Q: What does DFT-r2SCAN give for the (212) surface of ZrMoN2 in Pnma, orthorhombic?
A: The work function is 3.41 eV.